Calculated properties

vanadium nitride (VN) (P-6m2), silver diffusion via vacancies, substitutional on the N site, paired with V_N by optB86b-vdW on r²SCAN geometries (remark: not checked against measurements; the host rearranges differently round the pair and the lone vacancy) → impurity–vacancy binding energy (positive if attractive) 0.98 eV
tantalum nitride (TaN) (P-6m2), germanium diffusion via vacancies, substitutional on the N site, paired with V_N by RPBE on r²SCAN geometries (remark: not checked against measurements; may not be converged with the cell's size) → impurity–vacancy binding energy (positive if attractive) 0.49 eV
cobalt disilicide (CoSi2) (Fm-3m), bismuth diffusion via vacancies, substitutional on the Si site, paired with V_Si by RPBE on r²SCAN geometries (remark: not checked against measurements; the host rearranges differently round the pair and the lone vacancy) → impurity–vacancy binding energy (positive if attractive) 1.28 eV
rhodium aluminide (RhAl) (Pm-3m), cobalt diffusion via vacancies, substitutional on the Al site, paired with V_Al by r2SCAN (remark: not checked against measurements) → impurity–vacancy binding energy (positive if attractive) -0.09 eV
iridium oxide (IrO2) (P42/mnm), lithium diffusion via vacancies, substitutional on the Ir site, paired with V_Ir by PBEsol on r²SCAN geometries (remark: not checked against measurements; a structure wasn't relaxed in its final electronic state) → impurity–vacancy binding energy (positive if attractive) 0.02 eV
trinickel silicide (Ni3Si) (Pm-3m), gold diffusion via vacancies, substitutional on the Ni site, paired with V_Ni by PBEsol on r²SCAN geometries (remark: not checked against measurements) → impurity–vacancy binding energy (positive if attractive) 0.38 eV
ruthenium aluminide (RuAl) (Pm-3m), beryllium diffusion via vacancies, substitutional on the Ru site, paired with V_Ru by optB86b-vdW on r²SCAN geometries (remark: not checked against measurements) → impurity–vacancy binding energy (positive if attractive) 0.27 eV
iridium monosilicide (IrSi) (Pnma), nickel diffusion via vacancies, substitutional on the Ir site, paired with an Ir vacancy, b < a < c setting by r2SCAN (remark: not checked against measurements) → impurity–vacancy binding energy (positive if attractive) 0.03 eV
titanium trialuminide (TiAl3) (I4/mmm), tungsten diffusion via vacancies, initial configuration W on Al site plus V(Al), ground-state pair has W shifted to the Ti site by PBEsol on r²SCAN geometries (remark: not checked against measurements; a lower, disordered structure isn't counted; the host rearranges differently round the pair and the lone vacancy) → impurity–vacancy binding energy (positive if attractive) 0.59 eV
nickel monoaluminide (NiAl) (Pm-3m), zirconium diffusion via vacancies, initial configuration Zr on Ni site plus V(Ni), ground-state pair has Zr shifted to the Al site by RPBE on r²SCAN geometries (remark: not checked against measurements; the host rearranges differently round the pair and the lone vacancy) → impurity–vacancy binding energy (positive if attractive) 0.25 eV
Ta2AlC (P63/mmc), silicon diffusion via vacancies, substitutional on the Al site, paired with V_Al by RPBE on r²SCAN geometries (remark: not checked against measurements) → impurity–vacancy binding energy (positive if attractive) 0.18 eV
titanium disilicide (TiSi2) (Cmcm), lanthanum diffusion via vacancies, Si-site substitution plus Si vacancy, a < c < b cell convention by PBEsol on r²SCAN geometries (remark: not checked against measurements) → impurity–vacancy binding energy (positive if attractive) 2.48 eV
WC (P-6m2), Os migration by the vacancy mechanism, on C's site, paired with a vacancy of C by optB86b-vdW on r²SCAN geometries (remark: not checked against measurements; the host rearranges differently round the pair and the lone vacancy) → impurity–vacancy binding energy (positive if attractive) 1.55 eV
divanadium nitride (V2N) (P-31m), palladium diffusion via vacancies, on the V sublattice, in a pair with one V vacancy by optB86b-vdW on r²SCAN geometries (remark: not checked against measurements) → impurity–vacancy binding energy (positive if attractive) 0.46 eV
niobium carbide (NbC) (Fm-3m), osmium diffusion via vacancies, substitutional on the C site, paired with V_C by optB86b-vdW on r²SCAN geometries (remark: not checked against measurements) → impurity–vacancy binding energy (positive if attractive) 0.02 eV
IrAl (Pm-3m), tungsten diffusion via vacancies, substitutional on the Ir site, paired with V_Ir by r2SCAN (remark: not checked against measurements; the ideal crystal is unstable in this method; may not be converged with the cell's size; a structure wasn't relaxed in its final electronic state) → impurity–vacancy binding energy (positive if attractive) -0.37 eV